First-principles data

Within Boltzmann equation in PET-OMat, on a structure that the potential relaxed and DFT didn't, LiMnAlF6 in #102 (temperature: 300) is found to have a relative coherence contribution to the lattice thermal conductivity at room temperature (BTE, machine-learned potential) of 26.00 %, a Γ_4ph/Γ_total of heat-carrying modes (300 K, BTE, ML potential) of 12.5 %, a MFP below which phonons contribute 50% of κ_lat at room temperature (ML potential, BTE) of 9.3 nm, a κL along a at room temperature (MLIP, BTE) of 2.46 W/mK, a lattice thermal conductivity along the b axis at room temperature from the Boltzmann transport equation with a machine-learning potential of 2.46 W/mK and a lattice thermal conductivity κL in the c direction at room temperature from the phonon BTE with a machine learning interatomic potential of 2.05 W/mK.